Relaxed structures from a DFT study of an adlayer of Cp on Rh(100)

They can include metastable forms and reference structures, such as a clean host or a free molecule. Learned potentials proposed many of the starting structures, and made any amorphous part.

A slab (C35H35Rh125), relaxed in rev-vdW-DF2 with the first 75 atoms held:
195
Lattice="13.4753 0 0 0 13.4753 0 0 0 25" pbc="T T F"
Rh 0 0 6
Rh 2.695 0 6
Rh 5.39 0 6
Rh 8.085 0 6
Rh 10.78 0 6
Rh 0 2.695 6
Rh 2.695 2.695 6
Rh 5.39 2.695 6
Rh 8.085 2.695 6
Rh 10.78 2.695 6
Rh 0 5.39 6
Rh 2.695 5.39 6
Rh 5.39 5.39 6
Rh 8.085 5.39 6
Rh 10.78 5.39 6
Rh 0 8.085 6
Rh 2.695 8.085 6
Rh 5.39 8.085 6
Rh 8.085 8.085 6
Rh 10.78 8.085 6
Rh 0 10.78 6
Rh 2.695 10.78 6
Rh 5.39 10.78 6
Rh 8.085 10.78 6
Rh 10.78 10.78 6
Rh 1.348 1.348 7.906
Rh 4.043 1.348 7.906
Rh 6.738 1.348 7.906
Rh 9.433 1.348 7.906
Rh 12.128 1.348 7.906
Rh 1.348 4.043 7.906
Rh 4.043 4.043 7.906
Rh 6.738 4.043 7.906
Rh 9.433 4.043 7.906
Rh 12.128 4.043 7.906
Rh 1.348 6.738 7.906
Rh 4.043 6.738 7.906
Rh 6.738 6.738 7.906
Rh 9.433 6.738 7.906
Rh 12.128 6.738 7.906
Rh 1.348 9.433 7.906
Rh 4.043 9.433 7.906
Rh 6.738 9.433 7.906
Rh 9.433 9.433 7.906
Rh 12.128 9.433 7.906
Rh 1.348 12.128 7.906
Rh 4.043 12.128 7.906
Rh 6.738 12.128 7.906
Rh 9.433 12.128 7.906
Rh 12.128 12.128 7.906
Rh 0 0 9.811
Rh 2.695 0 9.811
Rh 5.39 0 9.811
Rh 8.085 0 9.811
Rh 10.78 0 9.811
Rh 0 2.695 9.811
Rh 2.695 2.695 9.811
Rh 5.39 2.695 9.811
Rh 8.085 2.695 9.811
Rh 10.78 2.695 9.811
Rh 0 5.39 9.811
Rh 2.695 5.39 9.811
Rh 5.39 5.39 9.811
Rh 8.085 5.39 9.811
Rh 10.78 5.39 9.811
Rh 0 8.085 9.811
Rh 2.695 8.085 9.811
Rh 5.39 8.085 9.811
Rh 8.085 8.085 9.811
Rh 10.78 8.085 9.811
Rh 0 10.78 9.811
Rh 2.695 10.78 9.811
Rh 5.39 10.78 9.811
Rh 8.085 10.78 9.811
Rh 10.78 10.78 9.811
Rh 9.444 1.338 11.724
Rh 4.051 1.357 11.722
Rh 6.75 1.37 11.735
Rh 1.347 4.026 11.718
Rh 9.441 4.046 11.693
Rh 12.138 4.018 11.727
Rh 4.039 4.062 11.691
Rh 6.744 4.056 11.728
Rh 1.357 6.728 11.729
Rh 9.41 6.736 11.738
Rh 12.104 6.71 11.715
Rh 1.34 9.446 11.736
Rh 4.026 9.432 11.744
Rh 6.721 9.431 11.732
Rh 9.421 9.419 11.725
Rh 12.12 9.43 11.736
Rh 4.015 12.127 11.717
Rh 6.737 12.146 11.71
Rh 9.454 12.119 11.695
Rh 1.355 1.325 11.753
Rh 12.144 1.317 11.764
Rh 6.73 6.75 11.758
Rh 4.042 6.768 11.751
Rh 1.333 12.126 11.781
Rh 12.17 12.101 11.792
Rh 5.42 0.032 13.537
Rh -0.001 5.344 13.499
Rh 10.732 8.075 13.52
Rh 8.091 10.797 13.542
Rh 2.723 0.045 13.645
Rh 0.068 2.69 13.635
Rh 2.729 2.732 13.555
Rh 8.132 2.709 13.584
Rh 10.773 2.703 13.551
Rh 5.367 2.756 13.589
Rh 8.094 5.344 13.59
Rh 2.678 5.432 13.643
Rh 5.376 5.384 13.567
Rh 13.392 7.972 13.61
Rh 2.623 8.13 13.618
Rh 8.067 8.116 13.643
Rh 5.374 8.166 13.631
Rh 10.765 10.743 13.61
Rh 2.717 10.792 13.632
Rh 5.408 10.833 13.571
Rh 8.097 13.452 13.563
Rh 10.756 13.464 13.61
Rh 0.029 0.002 13.67
Rh 10.811 5.394 13.662
Rh 13.461 10.691 13.755
H 12.036 0.612 15.412
H 7.699 6.743 15.407
C 3.242 3.227 15.54
C 8.859 3.191 15.548
C 4.714 3.41 15.538
H 5.205 7.291 15.501
C 1.726 8.607 15.54
C 3.798 11.187 15.537
C 8.519 11.301 15.541
C 5.195 11.618 15.543
C 8.484 12.779 15.549
C 3.826 0.058 15.606
C 10.34 3.135 15.574
H 12.818 3.057 15.603
C 2.621 4.546 15.636
C 8.48 4.616 15.592
C 4.955 4.871 15.589
C 0.615 7.645 15.625
C 1.077 9.953 15.615
C 9.929 10.893 15.596
C 10.733 12.088 15.621
C 2.966 12.39 15.58
C 5.209 13.089 15.575
C 9.869 13.246 15.604
C 13.071 0.802 15.722
C 10.833 4.518 15.665
C 9.712 5.404 15.666
C 3.648 5.534 15.666
C 7.394 7.747 15.737
C 12.838 8.349 15.664
C 13.124 9.787 15.699
C 5.965 8.026 15.828
C 13.44 2.202 15.918
H 0.745 6.606 15.923
H 1.612 4.68 16.022
H 9.741 6.424 16.042
H 11.899 7.912 16.012
H 11.753 12.129 15.981
H 1.97 12.442 16.005
H 5.967 0.18 16.117
H 10.116 0.686 16.138
H 3.544 0.988 16.078
H 2.762 2.423 16.096
H 8.284 2.462 16.135
H 11.8 4.772 16.106
H 3.515 6.533 16.076
H 10.229 9.953 16.063
H 3.537 10.275 16.068
H 7.784 10.721 16.1
H 5.934 11.037 16.095
H 7.732 13.3 16.144
H 10.855 2.365 16.154
H 5.342 2.747 16.15
H 7.604 4.906 16.174
H 5.788 5.274 16.17
H 2.615 8.45 16.169
H 1.543 10.742 16.191
H 12.49 10.464 16.27
C 0.203 0.069 16.799
C 8.011 8.386 16.855
C 5.766 8.817 16.979
H 0.097 12.476 16.983
C 0.761 2.267 17.076
H 9.071 8.354 17.104
H 4.807 9.154 17.371
H 1.135 3.174 17.548
C 0.916 0.96 17.6
C 7.019 9.037 17.598
H 1.477 0.703 18.498
H 7.179 9.603 18.516

A slab (C35H35Rh125), relaxed in rev-vdW-DF2 with the first 75 atoms held:
195
Lattice="13.4753 0 0 0 13.4753 0 0 0 25" pbc="T T F"
Rh 0 0 6
Rh 2.695 0 6
Rh 5.39 0 6
Rh 8.085 0 6
Rh 10.78 0 6
Rh 0 2.695 6
Rh 2.695 2.695 6
Rh 5.39 2.695 6
Rh 8.085 2.695 6
Rh 10.78 2.695 6
Rh 0 5.39 6
Rh 2.695 5.39 6
Rh 5.39 5.39 6
Rh 8.085 5.39 6
Rh 10.78 5.39 6
Rh 0 8.085 6
Rh 2.695 8.085 6
Rh 5.39 8.085 6
Rh 8.085 8.085 6
Rh 10.78 8.085 6
Rh 0 10.78 6
Rh 2.695 10.78 6
Rh 5.39 10.78 6
Rh 8.085 10.78 6
Rh 10.78 10.78 6
Rh 1.348 1.348 7.906
Rh 4.043 1.348 7.906
Rh 6.738 1.348 7.906
Rh 9.433 1.348 7.906
Rh 12.128 1.348 7.906
Rh 1.348 4.043 7.906
Rh 4.043 4.043 7.906
Rh 6.738 4.043 7.906
Rh 9.433 4.043 7.906
Rh 12.128 4.043 7.906
Rh 1.348 6.738 7.906
Rh 4.043 6.738 7.906
Rh 6.738 6.738 7.906
Rh 9.433 6.738 7.906
Rh 12.128 6.738 7.906
Rh 1.348 9.433 7.906
Rh 4.043 9.433 7.906
Rh 6.738 9.433 7.906
Rh 9.433 9.433 7.906
Rh 12.128 9.433 7.906
Rh 1.348 12.128 7.906
Rh 4.043 12.128 7.906
Rh 6.738 12.128 7.906
Rh 9.433 12.128 7.906
Rh 12.128 12.128 7.906
Rh 0 0 9.811
Rh 2.695 0 9.811
Rh 5.39 0 9.811
Rh 8.085 0 9.811
Rh 10.78 0 9.811
Rh 0 2.695 9.811
Rh 2.695 2.695 9.811
Rh 5.39 2.695 9.811
Rh 8.085 2.695 9.811
Rh 10.78 2.695 9.811
Rh 0 5.39 9.811
Rh 2.695 5.39 9.811
Rh 5.39 5.39 9.811
Rh 8.085 5.39 9.811
Rh 10.78 5.39 9.811
Rh 0 8.085 9.811
Rh 2.695 8.085 9.811
Rh 5.39 8.085 9.811
Rh 8.085 8.085 9.811
Rh 10.78 8.085 9.811
Rh 0 10.78 9.811
Rh 2.695 10.78 9.811
Rh 5.39 10.78 9.811
Rh 8.085 10.78 9.811
Rh 10.78 10.78 9.811
Rh 1.361 1.325 11.749
Rh 4.052 1.347 11.72
Rh 9.447 1.336 11.726
Rh 6.757 1.365 11.73
Rh 1.351 4.027 11.721
Rh 9.445 4.046 11.694
Rh 12.143 4.026 11.732
Rh 4.043 4.057 11.689
Rh 6.748 4.056 11.727
Rh 1.361 6.723 11.723
Rh 9.415 6.735 11.739
Rh 12.112 6.718 11.721
Rh 1.351 9.446 11.739
Rh 6.703 9.442 11.744
Rh 9.412 9.418 11.722
Rh 12.11 9.43 11.719
Rh 4.006 12.106 11.739
Rh 6.726 12.138 11.719
Rh 9.44 12.122 11.692
Rh 12.144 1.33 11.758
Rh 4.05 6.765 11.754
Rh 6.734 6.751 11.757
Rh 4.023 9.443 11.761
Rh 1.343 12.123 11.774
Rh 12.142 12.128 11.76
Rh 5.42 0.037 13.521
Rh 0.008 5.358 13.506
Rh 10.741 8.08 13.516
Rh 8.09 10.79 13.546
Rh 2.723 0.029 13.641
Rh 0.071 2.695 13.631
Rh 2.736 2.716 13.559
Rh 5.378 2.746 13.576
Rh 8.137 2.705 13.584
Rh 10.777 2.703 13.552
Rh 8.101 5.34 13.591
Rh 2.684 5.407 13.634
Rh 5.388 5.379 13.569
Rh 13.403 8.009 13.618
Rh 2.647 8.087 13.588
Rh 8.073 8.112 13.639
Rh 5.385 8.169 13.637
Rh 10.758 10.744 13.6
Rh 13.434 10.732 13.589
Rh 5.397 10.826 13.635
Rh 8.102 13.445 13.572
Rh 10.758 13.466 13.612
Rh 0.034 0.017 13.655
Rh 10.818 5.4 13.666
Rh 2.589 10.72 13.827
H 12.09 0.581 15.441
H 7.694 6.715 15.383
C 3.288 3.199 15.538
C 8.873 3.182 15.547
C 4.763 3.361 15.538
H 5.224 7.329 15.531
C 8.586 11.243 15.539
C 8.523 12.722 15.548
C 3.771 0.025 15.569
H 12.795 3.049 15.615
C 10.352 3.119 15.576
C 2.686 4.529 15.623
C 8.501 4.609 15.591
C 5.025 4.816 15.588
C 3.735 5.495 15.65
C 0.654 7.665 15.642
C 1.929 8.395 15.569
C 13.044 8.603 15.645
C 1.591 9.838 15.604
C 0.115 9.966 15.565
C 10.002 10.858 15.6
C 4.082 11.169 15.574
C 5.388 11.791 15.582
C 10.786 12.064 15.629
C 3.074 12.24 15.571
C 5.208 13.246 15.573
C 9.904 13.21 15.61
C 13.131 0.805 15.709
C 10.852 4.5 15.666
C 9.737 5.392 15.666
C 7.429 7.727 15.726
C 13.453 2.218 15.91
C 6.01 8.036 15.857
H 1.687 4.689 16.025
H 9.771 6.41 16.045
H 0.573 6.629 15.976
H 12.037 8.378 16.001
H 11.806 12.108 15.992
H 5.893 0.444 16.094
H 10.134 0.652 16.148
H 3.35 0.879 16.086
H 2.806 2.41 16.111
H 8.295 2.456 16.135
H 5.38 2.687 16.148
H 11.821 4.752 16.103
H 3.62 6.492 16.061
H 10.32 9.927 16.072
H 3.947 10.22 16.078
H 7.872 10.641 16.103
H 6.22 11.319 16.096
H 2.122 12.185 16.086
H 7.753 13.226 16.139
H 10.863 2.344 16.153
H 7.634 4.901 16.184
H 5.862 5.217 16.163
H 2.769 8.076 16.199
H 13.118 10.746 16.17
H 2.062 10.394 16.417
C 0.327 0.089 16.759
C 8.09 8.336 16.836
H 0.269 12.492 16.937
C 5.86 8.817 17.023
C 0.793 2.304 17.052
H 9.156 8.285 17.052
H 1.141 3.22 17.526
H 4.923 9.158 17.459
C 1.019 0.999 17.555
C 7.134 9.001 17.611
H 1.61 0.755 18.438
H 7.33 9.55 18.532

A slab (C35H35Rh125), relaxed in rev-vdW-DF2 with the first 75 atoms held:
195
Lattice="13.4753 0 0 0 13.4753 0 0 0 25" pbc="T T F"
Rh 0 0 6
Rh 2.695 0 6
Rh 5.39 0 6
Rh 8.085 0 6
Rh 10.78 0 6
Rh 0 2.695 6
Rh 2.695 2.695 6
Rh 5.39 2.695 6
Rh 8.085 2.695 6
Rh 10.78 2.695 6
Rh 0 5.39 6
Rh 2.695 5.39 6
Rh 5.39 5.39 6
Rh 8.085 5.39 6
Rh 10.78 5.39 6
Rh 0 8.085 6
Rh 2.695 8.085 6
Rh 5.39 8.085 6
Rh 8.085 8.085 6
Rh 10.78 8.085 6
Rh 0 10.78 6
Rh 2.695 10.78 6
Rh 5.39 10.78 6
Rh 8.085 10.78 6
Rh 10.78 10.78 6
Rh 1.348 1.348 7.906
Rh 4.043 1.348 7.906
Rh 6.738 1.348 7.906
Rh 9.433 1.348 7.906
Rh 12.128 1.348 7.906
Rh 1.348 4.043 7.906
Rh 4.043 4.043 7.906
Rh 6.738 4.043 7.906
Rh 9.433 4.043 7.906
Rh 12.128 4.043 7.906
Rh 1.348 6.738 7.906
Rh 4.043 6.738 7.906
Rh 6.738 6.738 7.906
Rh 9.433 6.738 7.906
Rh 12.128 6.738 7.906
Rh 1.348 9.433 7.906
Rh 4.043 9.433 7.906
Rh 6.738 9.433 7.906
Rh 9.433 9.433 7.906
Rh 12.128 9.433 7.906
Rh 1.348 12.128 7.906
Rh 4.043 12.128 7.906
Rh 6.738 12.128 7.906
Rh 9.433 12.128 7.906
Rh 12.128 12.128 7.906
Rh 0 0 9.811
Rh 2.695 0 9.811
Rh 5.39 0 9.811
Rh 8.085 0 9.811
Rh 10.78 0 9.811
Rh 0 2.695 9.811
Rh 2.695 2.695 9.811
Rh 5.39 2.695 9.811
Rh 8.085 2.695 9.811
Rh 10.78 2.695 9.811
Rh 0 5.39 9.811
Rh 2.695 5.39 9.811
Rh 5.39 5.39 9.811
Rh 8.085 5.39 9.811
Rh 10.78 5.39 9.811
Rh 0 8.085 9.811
Rh 2.695 8.085 9.811
Rh 5.39 8.085 9.811
Rh 8.085 8.085 9.811
Rh 10.78 8.085 9.811
Rh 0 10.78 9.811
Rh 2.695 10.78 9.811
Rh 5.39 10.78 9.811
Rh 8.085 10.78 9.811
Rh 10.78 10.78 9.811
Rh 1.357 1.313 11.744
Rh 4.053 1.336 11.719
Rh 6.755 1.367 11.731
Rh 9.446 1.356 11.726
Rh 1.334 4.022 11.721
Rh 4.038 4.05 11.691
Rh 12.126 4.025 11.738
Rh 6.727 4.057 11.727
Rh 9.437 4.055 11.693
Rh 1.346 6.721 11.719
Rh 12.108 6.722 11.721
Rh 9.416 6.752 11.732
Rh 1.36 9.436 11.739
Rh 6.713 9.446 11.749
Rh 9.416 9.435 11.721
Rh 12.112 9.446 11.723
Rh 4.02 12.092 11.739
Rh 6.735 12.137 11.72
Rh 9.446 12.128 11.688
Rh 12.14 1.343 11.758
Rh 4.044 6.753 11.76
Rh 6.721 6.753 11.758
Rh 4.037 9.429 11.774
Rh 1.357 12.109 11.761
Rh 12.153 12.135 11.755
Rh 5.426 0.03 13.522
Rh 2.707 2.701 13.546
Rh 13.472 5.352 13.514
Rh 10.748 8.092 13.507
Rh 2.739 0.008 13.637
Rh 0.034 2.686 13.635
Rh 5.361 2.713 13.573
Rh 8.1 2.746 13.586
Rh 10.731 2.711 13.588
Rh 2.66 5.37 13.601
Rh 5.381 5.368 13.611
Rh 8.095 5.384 13.554
Rh 2.646 8.046 13.59
Rh 13.4 8.013 13.617
Rh 8.086 8.155 13.63
Rh -0.001 10.733 13.588
Rh 5.416 10.809 13.641
Rh 8.104 10.819 13.555
Rh 10.793 10.768 13.634
Rh 0.08 13.469 13.637
Rh 8.132 13.461 13.574
Rh 10.764 13.473 13.573
Rh 10.794 5.427 13.669
Rh 5.406 8.12 13.653
Rh 2.632 10.676 13.827
H 12.172 2.4 15.378
H 5.949 6.71 15.438
C 4.635 3.138 15.548
C 3.156 3.196 15.54
C 8.604 3.469 15.548
C 8.579 11.354 15.538
C 8.721 12.829 15.538
H 12.614 13.377 15.489
C 3.703 0.001 15.583
C 10.039 3.121 15.591
C 5.119 4.521 15.609
C 2.766 4.61 15.6
C 8.517 4.948 15.578
C 3.968 5.4 15.629
H 8.422 7.382 15.603
C 0.521 7.655 15.644
C 1.881 8.208 15.565
C 13.052 8.734 15.641
C 1.745 9.684 15.606
C 0.3 10.013 15.569
C 9.916 10.769 15.623
C 4.152 11.162 15.57
C 5.413 11.86 15.569
C 3.081 12.171 15.574
C 10.172 13.111 15.59
C 5.158 13.298 15.573
C 13.155 2.057 15.74
C 10.8 4.371 15.672
C 9.889 5.47 15.671
C 6.185 7.747 15.71
C 10.868 11.83 15.651
C 13.383 0.62 15.829
C 7.602 8.049 15.909
H 4.008 6.419 15.991
H 0.301 6.646 15.999
H 12.017 8.647 15.974
H 10.088 9.772 16.027
H 5.83 0.507 16.096
H 3.231 0.832 16.101
H 5.142 2.371 16.141
H 2.557 2.48 16.104
H 7.889 2.88 16.139
H 11.817 4.422 16.055
H 1.832 4.926 16.067
H 10.125 6.445 16.102
H 4.096 10.212 16.087
H 7.794 10.859 16.106
H 6.268 11.441 16.084
H 11.868 11.73 16.059
H 2.134 12.038 16.08
H 8.039 13.438 16.147
H 10.557 0.479 16.165
H 10.348 2.262 16.186
H 6.034 4.755 16.151
H 7.733 5.444 16.155
H 2.664 7.741 16.172
H 13.447 10.853 16.195
H 2.298 10.157 16.419
C 5.481 8.419 16.768
C 0.307 2.649 16.874
H 4.409 8.372 16.95
C 0.664 0.392 17.001
H 0.303 3.709 17.126
C 7.703 8.855 17.056
H 0.943 12.899 17.413
H 8.626 9.187 17.528
C 0.909 1.634 17.628
C 6.402 9.093 17.565
H 6.169 9.68 18.454
H 1.453 1.772 18.563

A slab (C35H35Rh125), relaxed in rev-vdW-DF2 with the first 75 atoms held:
195
Lattice="13.4753 0 0 0 13.4753 0 0 0 25" pbc="T T F"
Rh 0 0 6
Rh 2.695 0 6
Rh 5.39 0 6
Rh 8.085 0 6
Rh 10.78 0 6
Rh 0 2.695 6
Rh 2.695 2.695 6
Rh 5.39 2.695 6
Rh 8.085 2.695 6
Rh 10.78 2.695 6
Rh 0 5.39 6
Rh 2.695 5.39 6
Rh 5.39 5.39 6
Rh 8.085 5.39 6
Rh 10.78 5.39 6
Rh 0 8.085 6
Rh 2.695 8.085 6
Rh 5.39 8.085 6
Rh 8.085 8.085 6
Rh 10.78 8.085 6
Rh 0 10.78 6
Rh 2.695 10.78 6
Rh 5.39 10.78 6
Rh 8.085 10.78 6
Rh 10.78 10.78 6
Rh 1.348 1.348 7.906
Rh 4.043 1.348 7.906
Rh 6.738 1.348 7.906
Rh 9.433 1.348 7.906
Rh 12.128 1.348 7.906
Rh 1.348 4.043 7.906
Rh 4.043 4.043 7.906
Rh 6.738 4.043 7.906
Rh 9.433 4.043 7.906
Rh 12.128 4.043 7.906
Rh 1.348 6.738 7.906
Rh 4.043 6.738 7.906
Rh 6.738 6.738 7.906
Rh 9.433 6.738 7.906
Rh 12.128 6.738 7.906
Rh 1.348 9.433 7.906
Rh 4.043 9.433 7.906
Rh 6.738 9.433 7.906
Rh 9.433 9.433 7.906
Rh 12.128 9.433 7.906
Rh 1.348 12.128 7.906
Rh 4.043 12.128 7.906
Rh 6.738 12.128 7.906
Rh 9.433 12.128 7.906
Rh 12.128 12.128 7.906
Rh 0 0 9.811
Rh 2.695 0 9.811
Rh 5.39 0 9.811
Rh 8.085 0 9.811
Rh 10.78 0 9.811
Rh 0 2.695 9.811
Rh 2.695 2.695 9.811
Rh 5.39 2.695 9.811
Rh 8.085 2.695 9.811
Rh 10.78 2.695 9.811
Rh 0 5.39 9.811
Rh 2.695 5.39 9.811
Rh 5.39 5.39 9.811
Rh 8.085 5.39 9.811
Rh 10.78 5.39 9.811
Rh 0 8.085 9.811
Rh 2.695 8.085 9.811
Rh 5.39 8.085 9.811
Rh 8.085 8.085 9.811
Rh 10.78 8.085 9.811
Rh 0 10.78 9.811
Rh 2.695 10.78 9.811
Rh 5.39 10.78 9.811
Rh 8.085 10.78 9.811
Rh 10.78 10.78 9.811
Rh 1.357 1.313 11.744
Rh 4.053 1.336 11.718
Rh 6.756 1.367 11.73
Rh 9.446 1.357 11.726
Rh 1.333 4.022 11.722
Rh 4.036 4.05 11.692
Rh 12.125 4.025 11.739
Rh 6.726 4.057 11.726
Rh 9.437 4.055 11.694
Rh 1.344 6.72 11.719
Rh 12.108 6.722 11.722
Rh 9.416 6.753 11.732
Rh 1.361 9.436 11.739
Rh 6.715 9.447 11.749
Rh 9.417 9.436 11.721
Rh 12.113 9.446 11.723
Rh 4.021 12.091 11.739
Rh 6.737 12.137 11.72
Rh 9.447 12.128 11.688
Rh 12.142 1.344 11.758
Rh 4.043 6.753 11.759
Rh 6.72 6.754 11.758
Rh 4.038 9.428 11.774
Rh 1.358 12.109 11.761
Rh 12.155 12.135 11.754
Rh 5.428 0.03 13.521
Rh 2.705 2.701 13.545
Rh 13.47 5.351 13.516
Rh 10.748 8.093 13.506
Rh 2.741 0.008 13.635
Rh 0.026 2.682 13.64
Rh 5.359 2.713 13.572
Rh 8.094 2.746 13.584
Rh 10.73 2.71 13.591
Rh 2.659 5.369 13.6
Rh 5.381 5.369 13.612
Rh 8.093 5.387 13.551
Rh 2.647 8.044 13.589
Rh 13.4 8.012 13.618
Rh 8.086 8.156 13.63
Rh 0.002 10.732 13.588
Rh 5.419 10.809 13.642
Rh 8.107 10.821 13.558
Rh 10.797 10.769 13.634
Rh 0.083 13.47 13.637
Rh 8.136 13.463 13.576
Rh 10.769 13.472 13.569
Rh 10.79 5.428 13.665
Rh 5.407 8.12 13.654
Rh 2.636 10.675 13.825
H 12.1 2.3 15.393
H 5.962 6.708 15.438
C 4.638 3.138 15.547
C 3.159 3.198 15.538
C 8.569 3.481 15.547
C 8.589 11.367 15.538
C 8.749 12.842 15.538
H 12.72 13.306 15.539
C 3.705 0 15.582
C 9.995 3.108 15.59
C 5.123 4.52 15.61
C 2.771 4.613 15.6
C 8.508 4.961 15.576
C 3.975 5.4 15.63
H 8.436 7.398 15.609
C 0.521 7.655 15.645
C 1.884 8.202 15.565
C 13.058 8.74 15.642
C 1.756 9.678 15.605
C 0.312 10.015 15.57
C 9.919 10.767 15.623
C 4.159 11.162 15.57
C 5.418 11.863 15.57
C 3.086 12.169 15.572
C 10.204 13.106 15.588
C 5.16 13.3 15.573
C 13.115 2.037 15.727
C 10.779 4.342 15.664
C 9.889 5.459 15.665
C 6.194 7.746 15.71
C 10.884 11.817 15.65
C 13.427 0.618 15.861
C 7.609 8.059 15.911
H 11.798 4.376 16.043
H 4.017 6.419 15.992
H 0.296 6.648 16.001
H 12.022 8.658 15.976
H 10.081 9.767 16.023
H 5.832 0.51 16.096
H 3.231 0.831 16.097
H 5.142 2.369 16.14
H 2.558 2.482 16.101
H 7.841 2.904 16.134
H 1.839 4.929 16.071
H 10.142 6.427 16.103
H 4.106 10.212 16.086
H 7.8 10.883 16.11
H 6.275 11.445 16.083
H 11.881 11.704 16.062
H 2.137 12.032 16.077
H 8.075 13.458 16.148
H 10.603 0.468 16.163
H 10.285 2.24 16.183
H 6.039 4.752 16.15
H 7.733 5.472 16.152
H 2.665 7.73 16.171
H 13.468 10.856 16.199
H 2.313 10.149 16.416
C 0.252 2.702 16.834
C 5.483 8.418 16.765
H 4.412 8.364 16.945
C 0.736 0.473 17.023
H 0.197 3.768 17.049
C 7.702 8.87 17.055
H 8.622 9.209 17.528
H 1.082 13.013 17.46
C 0.92 1.748 17.609
C 6.399 9.101 17.561
H 6.16 9.689 18.448
H 1.474 1.947 18.526
